Calculated properties

At the PBEsol+D3(BJ) level, GeS₂ (germanium disulfide) [No. 137] (4 GPa) (remark: doubtful: the k-points may have missed a band edge, or a crossing of bands) shows an electron band mass of 0.25 m_0.